## Y$_{4}$Se$_{3}$SCl$_{4}$ in Fmm2
r2SCAN meta-GGA results
remark: doubtful: it includes the strain energy of another functional's geometry
enthalpy of mixing ΔH$_{mix}$ from the Pmmn end members YSCl and YSeCl: 3.347 meV per atom